Computed values

Task: estimate the DFT-r2SCAN result for Zn_Ga in 3C-gallium phosphide (q = -1).
Answer: distance from Zn to P (the 4 nearest P) 2.35 Å and stretching force constant between Zn and P (the 4 nearest P) 4.9 eV/Å²